* SrAgZn2Si2 [P-3m1]: PBEsol density of states within about 0.2 eV of the Fermi level 0.450 states/eV per atom, Drude plasma energy (mean over directions) 4.376 eV, Drude plasma energy (in the basal plane) 4.225 eV, Drude plasma energy (along c) 4.663 eV, resistivity times mean free path, ρλ (mean over directions) 14.63 10⁻¹⁶ Ω m², resistivity times mean free path, ρλ (in the basal plane) 15.32 10⁻¹⁶ Ω m²
* ScRuGa₅ [P4/mmm]: r2SCAN lowest optical phonon at the zone centre (negative if imaginary) 90.97 cm⁻¹
* La₂YF₃At₆ [Cm]: LDA (remark: doubtful: it includes the strain energy of another functional's geometry) energy of mixing from LaFAt2 and YFAt2 in the R3m structure 3.961 meV/atom
* Al₂Ga₂TiO₈ [C2/m]: SevenNet-0 (machine-learned potential) transverse speed of sound in a polycrystal 4.024 km/s, elastic Debye temperature 599.4 K